Calculated properties

| compound | case | functional | remark | d_min(Mo–Cl) [Å] | maximum bond distance r_max(Mo–Cl) [Å] | adsorbate–surface Mo–Si bond length [Å] | adsorbate–surface Mo–Co bond length [Å] | z coordinate relative to the highest non-hydrogen atom of the slab without adsorbate [Å] |
|---|---|---|---|---|---|---|---|---|
| adsorbate-free CoSi2(111) cut to expose an intact Si-Co-Si sandwich layer | Mo atom (bonded to 5 Cl, and to Si and Co of the surface) of intact adsorbed MoCl5, coverage 0.91 × 10¹⁴ cm⁻² | r2SCAN+rVV10 | at best metastable, as a reacted form is lower | 2.34 | 2.59 | 2.62 | 2.83 | 2.0 |